DFT-r2SCAN predicts that In4Al3P5Bi2 (R3m, rhombohedral) has a ΔEf of -0.14 eV per atom. DFT-r2SCAN gives Ti2NbHfSi4 (Pmmm) a ΔEf of -0.45 eV per atom.